Computed values

Within DFT (r2SCAN), Fe2RhPt6 [C2/m] is found to have a V$_{zz}$ at the Fe nucleus of 0.64 ×10²¹ V/m², an EFG asymmetry parameter η at the Fe site of 0.84, a V$_{zz}$ at the Rh nucleus of -3.33 ×10²¹ V/m² and an EFG asymmetry parameter η at the Rh site of 0.31.
monoclinic CaBiO$_{2}$Cl [P2$_{1}$/m] was studied in DFT (r2SCAN), where its average net Bader charge per Ca atom equals 1.61 e, its average net Bader charge per Bi atom equals 1.84 e, its average net Bader charge per O atom equals -1.31 e and its average net Bader charge per Cl atom equals -0.83 e.
Within DFT (r2SCAN), La2In5Ga [Amm2] is found to have an electronic density of states at the Fermi level N(E$_{F}$) of 0.34 per eV per atom.
Within r2SCAN+U, ZnNiGaO4 [C2/c] is found to have a V$_{zz}$ at the Zn nucleus of -0.53 ×10²¹ V/m², an EFG asymmetry parameter η at the Zn site of 0.13, an absolute value of eQV_zz/h at the zinc nucleus of 1.57 MHz, a frequency of the uppermost Zn NQR line of 0.468 MHz, a V$_{zz}$ at the Ni nucleus of -5.36 ×10²¹ V/m² and an EFG asymmetry parameter η at the Ni site of 0.08.
Within r2SCAN+rVV10, C28H20N4O10 [P-1] is found to have an average volume of carbon atoms by Bader partitioning of 8.8 Å^3, an average volume of hydrogen atoms by Bader partitioning of 5.5 Å^3, an average volume of oxygen atoms by Bader partitioning of 16.4 Å^3 and an average volume of nitrogen atoms by Bader partitioning of 11.4 Å^3.
Within DFT (r2SCAN), tetragonal NbRhAuZn [P4mm] is found to have a formation energy of -0.38 eV atom⁻¹.
Within r2SCAN+SOC, monoclinic CoSbP [P2$_{1}$/c] is found to have a valence-band spin splitting Δ$_{v}$ of 0.00 meV, a linear-in-k valence-band spin-splitting parameter of 0.00 eV Å, a conduction-band spin splitting of 0.00 meV and a conduction band spin splitting parameter α$_{c}$ of 0.00 eV Å.
tetragonal LaYAu$_{2}$ [P4/mmm] was studied in DFT (r2SCAN), where its Y–Au nearest-neighbor distance equals 3.06 Å and its La–Au nearest-neighbor distance equals 3.31 Å.
tetragonal Cs$_{2}$SrCaSb$_{2}$ [P$\bar{4}$m2] was studied in r2SCAN+rVV10 shifted to the HSE06 gap, where its refractive index in the long-wavelength limit equals 2.44, its electronic dielectric constant equals 5.97, its index of refraction at 589 nm equals 2.89, its static electronic birefringence equals 0.015, its double refraction for 589 nm light equals 0.074 and its lowest photon energy with direct absorption coefficient α$_{dir}$ ≥ 1 μm⁻¹ equals 2.39 eV.
Within r2SCAN+rVV10, triclinic C$_{12}$H$_{16}$F$_{4}$O$_{4}$ [P$\bar{1}$] is found to have a hole mass along an axis tilted 19° from [111] of 18 m_0 and a hole mass along an axis tilted 13° from [11$\bar{1}$] of 39 m_0.
Within DFT (r2SCAN), cubic WCr$_{4}$Ir [F$\bar{4}$3m] is found to have an average net Bader charge per W atom of 0.24 e, an average net Bader charge per Cr atom of 0.27 e and an average net Bader charge per Ir atom of -1.32 e.
Within r2SCAN+rVV10 shifted to the HSE06 gap, trigonal TlZnRuCl$_{6}$ [P312] is found to have a RI at 589 nm (polarization ⊥ c) of 2.31 and a refractive index n$_{c}$ at 589 nm of 2.15.
Within r2SCAN+rVV10, cubic Y$_{2}$MnSe$_{4}$ [Fd$\bar{3}$m] is found to have an energy above the convex hull of 20 meV/atom, a crystal binding energy relative to isolated atoms of 5.09 eV atom⁻¹ and a D$_{calc}$ of 4.75 g/cm³.
Within DFT (r2SCAN), tetragonal Ba$_{2}$SrAl [P4/mmm] is found to have a G of 9.6 GPa, a modulus of elasticity of 23.6 GPa, a Poisson ratio of 0.22, a D$_{calc}$ of 3.34 g/cm³, a bulk modulus of 13.8 GPa and a universal anisotropy index A^U of 0.68.
cubic Sr$_{4}$CaTa$_{3}$O$_{12}$ [Im$\bar{3}$m] was studied in DFT (r2SCAN), where its 400–700 nm absorption cross section per volume of a sphere in water in the small-particle limit equals 1.4 μm²/μm³ and its 700–1350 nm absorption cross section per volume of a sphere in water in the small-particle limit equals 3.8 μm²/μm³.
tetragonal Mn$_{6}$NiRh [P4/mmm] was studied in DFT (r2SCAN), where its average volume of manganese atoms by Bader partitioning equals 12.4 Å^3, its average volume of nickel atoms by Bader partitioning equals 14.5 Å^3 and its average volume of rhodium atoms by Bader partitioning equals 18.8 Å^3.